First-principles data

At the PBE0-D4//rev-vdW-DF2 level, solid Cu(C9H15N2)2 (C9H15N2 has SMILES CCN=C(C)C=C1CCC[N-]1) (molecular crystal, space group C2/c, 2 formula units per primitive cell) (remark: the same calculation in rev-vdW-DF2 missed its lab check on differences between like compounds; melting and decomposition are ignored; this method overstates metal-organics' vapor pressures, on average over tenfold) shows a log10 of the vapor pressure in Pa (25 °C) of -2.2, a log10 of the vapor pressure in Pa (125 °C) of 3.0, a log10 of the vapor pressure in Pa (175 °C) of 4.7, a log10 of the vapor pressure in Pa (225 °C) of 6.0 and a sublimation temperature at a vapor pressure of 1 Torr of 377 K.
At the RPBE level, Pd_6 cluster on the clean Ti-terminated TiN(111) surface (lowest form found, unreacted with the surface) (remark: the same calculation in r2SCAN+rVV10 missed its lab check; a larger cell may hold a lower, longer shape; the slab's magnetism may be an artefact; this method wrongly makes the bulk metal magnetic) shows an energy per atom relative to the bulk metal of -1.04 eV.
According to r2SCAN+rVV10, the ligand transfer F* + SiHCl(CH3)2 → Cl* + SiHF(CH3)2, which hands Cl to a top Hf atom (originally bonded to 6 F) on HfF4(100) (1.52 nm² cell) (remark: not checked against measurements) has an adsorption energy before reaction (negative if bound) of -1.02 eV, a reaction energy (from the separated reactants to the separated products) of -0.15 eV, a reaction energy (from the separated reactants to the adsorbed products, before desorption) of -1.05 eV and a desorption energy of the gaseous product of 0.90 eV.
At the r2SCAN+rVV10 level, the reaction HCl(g) → Cl(surface) + 1/2 H2(g) on Cl/NiAl(110) with 17.3 Cl atoms nm⁻² adsorbed on the originally clean surface (0.92 nm² cell) (remark: this method missed its lab check; a rebuilt layer, which a real surface needn't reach) shows a mean reaction energy (from zero up to this coverage) of -1.03 eV.
At the DFT-LDA level, polar orthorhombic (Pca21) Hf0.5Zr0.5O2 (clamped to the polar phase's (001) plane at -2% biaxial strain, in its own lowest orientation, one quasi-random Hf16Zr16O64 cell) (remark: not checked against measurements) shows a calculated band gap of 4.0 eV.
According to r2SCAN meta-GGA, a regular O atom near the interface of amorphous Al2O3 on bixbyite In2O3(001) (1.1 Å into the amorphous Al2O3 from interface 2, total charge +1, reaction: O-H → H on another O, sought towards the channel's middle) (remark: one path at one site in one model; only H's modes are counted; not checked against measurements) has a zero-point correction to the forward barrier (with hydrogen) of -0.142 eV, a zero-point correction to the forward barrier (with deuterium) of -0.101 eV, a zero-point correction to the reverse barrier (with hydrogen) of -0.136 eV, a zero-point correction to the reverse barrier (with deuterium) of -0.096 eV, a zero-point correction to the reaction energy (with hydrogen) of -0.007 eV and a zero-point correction to the reaction energy (with deuterium) of -0.005 eV.
According to r2SCAN meta-GGA, an O atom (neighbours In at 2.04 Å (which has 4 O), In at 2.13 Å (5 O), In at 2.16 Å (6 O)) in low-density non-crystalline InGaZnO4 (mass density 5.53 g/cm³) (defect-free, quenched sample 7) (remark: not checked against measurements; a learned potential made the glass) has an initial-state O 1s binding-energy shift (relative to its element's mean in the defect-free film) of -0.07 eV.
At the RPBE//rev-vdW-DF2 level, *SiCl3N(CH3)2 → *N(CH3)2 + *SiCl3 on the Si-terminated (112) facet of tetragonal-phase WSi2 (remark: only an estimate, as no saddle converged) shows an energy of the transition state relative to the gas-phase reactant of 1.64 eV.
According to DD-PBE0 on HSE06 geometries, a defect pair of a N-for-O substitution and a Mg-for-Hf substitution (N_O–Mg_Hf) in monoclinic hafnium oxide (charge +2, spin 1/2, on the O site with 3 Hf at a mean 2.08 Å, about C1 symmetry, nucleus: O with 1 N at 1.36 Å and 2 Hf at 2.15 to 2.26 Å, 1.36 Å from the atom with the most spin) has an isotropic ¹⁷O hyperfine coupling a of -10.9 MHz, an axial ¹⁷O hyperfine coupling b (A∥ = a + 2b) of -23.8 MHz, a quadrupole coupling eQVzz/h of ¹⁷O of -11.7 MHz and a net spin on the atom (in its Voronoi cell) of 0.131 electrons.
According to r2SCAN ΔSCF on r2SCAN+rVV10 geometries, an O atom (in a molecule with no bond to the surface; bonded to C and Si; one of 4 alike) of intact adsorbed Si(OEt)4 on amorphous SiO2 with 4.1 OH groups/nm² (coverage 0.69 per nm²) (remark: not checked against measurements; one small patch, and a learned potential made the glass; the surface is metastable, as it has a lower form) has a core-level O 1s binding-energy shift (relative to O bonded to C and Si in gaseous Si(OEt)4) of 0.36 eV, an initial-state part of the O 1s shift (relative to O bonded to C and Si in gaseous Si(OEt)4) of 0.95 eV and a final-state (screening) part of the O 1s shift (relative to O bonded to C and Si in gaseous Si(OEt)4) of -0.59 eV.
According to transition-state theory on r2SCAN+rVV10, the reaction SiH4 → SiH3* + H* (opening one of the surface's Si-Si bonds) on Si(100) (2×1) reconstructed surface with every dimer atom capped by one Cl (1.18 nm² cell, gas at 10 Pa) (remark: this method missed its lab check on sticking probabilities; with estimated vibrations) has a log10 of the prefactor of the reaction from the adsorbed state in s⁻¹ (250 °C) of 10.5 and a log10 of the rate constant of the reaction from the adsorbed state in s⁻¹ (250 °C) of -11.7.
At the r2SCAN+rVV10 level, a slab model of the tetragonal Hf0.5Zr0.5O2 (112) surface (P42/nmc, free-standing, 8 cation layers) (indexed on a 3.6 × 3.6 × 5.2 Å cell, Hf and Zr in alternate planes, at +3% biaxial strain, bare) (remark: not checked against measurements; it may have no barrier to the lower form; only metastable) shows a mean bond length of O bound to 2 cations (at the surface) of 1.98 Å, a mean Bader charge of O bound to 2 cations (at the surface) of -1.24 e, a mean bond length of O bound to 3 cations (at the surface) of 2.16 Å and a mean Bader charge of O bound to 3 cations (at the surface) of -1.34 e.